With r2SCAN with spin–orbit coupling, we obtain for electrons in Zn4TeSe3 (R3m) an absolute Seebeck coefficient S(T = 900 K) at doping level N = 1e+18 cm⁻³ of -372 μV K⁻¹, an absolute Seebeck coefficient S(T = 900 K) at doping level N = 1e+19 cm⁻³ of -194 μV K⁻¹ and an absolute Seebeck coefficient S(T = 900 K) at doping level N = 1e+20 cm⁻³ of -68 μV K⁻¹.